Calculated properties

| formula | symmetry | system | method | remark | substitution energy E_sub [eV] |
|---|---|---|---|---|---|
| In5AlAs2Sb4 | P3m1, no. 156 | sulfur replacing antimony (site 3 of 4), substituted fraction x = 1/16 | AM05 | doubtful: it includes the strain energy of another functional's geometry | -0.46 |
| ordered In0.5Ga0.25Al0.25N | I-4, no. 82 | tin replacing indium (site 2 of 2), substituted fraction x = 1/8 | PBE | doubtful: it includes the strain energy of another functional's geometry | 0.71 |
| ordered HgS0.5Te0.5 | P-4m2, no. 115 | phosphorus replacing sulfur, (001)-oriented, in-plane biaxial strain of -0.5%, 1 of 8 sites doped | SCAN | doubtful: it includes the strain energy of another functional's geometry | 0.88 |
| Cu3Sn | P6_3/mmc, no. 194 | zinc replacing tin, substituted fraction x = 1/6 | PW91 | doubtful: it includes the strain energy of another functional's geometry | -0.07 |